Simulation summary

Formula & Space group & Method & Result \\
\hline
Rb₄KBr₅ & Immm & r2SCAN+rVV10 & CBM effective mass 0.39 m_e \\
NaPHSe₃ & C2/m & r2SCAN shifted to the HSE06 gap & calculated absorption onset relative to the band gap 0.49 eV; threshold energy for direct absorption of 10 per micrometer 3.19 eV; α at 589 nm (direct transitions only) 0.00 per μm; η_max of an ideal 0.5 μm thick solar cell (direct transitions only) 10.9 % \\
Ba₂Pt₆GaAs & R3̄m & r2SCAN & Drude plasma energy ħΩ_p 2.28 eV; rms electron group velocity at E_F 3.09 ×10⁵ m/s; resistivity–mean free path product (ρλ) 37.1 ×10⁻¹⁶ Ω m²; ω_p,min 1.21 eV; maximum plasma frequency 2.65 eV; resistivity scaling figure of merit ρλ for the best axis 27.6 ×10⁻¹⁶ Ω m² \\
LaCoPO & P4/nmm & r2SCAN & compression modulus 108 GPa \\
Na₃Ca₃AlP₄ & P6₃mc & r2SCAN with spin–orbit coupling & r²SCAN energy gap with spin-orbit interaction 1.55 eV \\
TiCrFeAl & F4̄3m & r2SCAN & electron occupation of the 3p subshell per aluminum atom 2.6; VBM-referenced center of mass of the occupied Al 3p partial DOS -2.89 eV \\
Li₂PuZr₂S₆ & C2/m & r2SCAN & calculated band gap E_g 0.0 eV \\
Rb2AgVBr6 & C2/m & r2SCAN+U+rVV10 & electron density-of-states effective mass 6.9 m_e; CB effective density of states at 300 K 4.5e+20 per cm³; energy distance to the next-lowest conduction band with the same spin orientation 1.16 eV; hole effective mass 4.9 m_e; valence-band density-of-states effective mass 8.7 m_e; N_V (300 K) 6.4e+20 per cm³ \\
MnC₆H₂O₄N₂·2H₂O & P1̄ & r2SCAN+rVV10 shifted to the HSE06 gap & long-wavelength index of refraction 1.74; high-frequency dielectric constant 3.04; refractive index at 589 nm 1.80; zero-frequency electronic birefringence Δn(0) 0.361; birefringence at 589 nm 0.357; threshold energy for direct absorption of 1 per micrometer 2.39 eV \\
PdAsSe & P21/c & HSE06 & calculated band gap E_g 0.0 eV \\
MgAu₃Zn₂ & Cmmm & r2SCAN & CIELAB lightness L* 89; a* -1; CIELAB b* -5; C*_ab 5 \\
TiGeO₃ & R3̄ & r2SCAN with spin–orbit coupling & valence-band spin-splitting energy 0.00 meV; valence-band linear Rashba/Dresselhaus spin-splitting coefficient 0.00 eV Å; conduction band spin-splitting energy 0.00 meV; spin-splitting coefficient α_CB 0.00 eV Å \\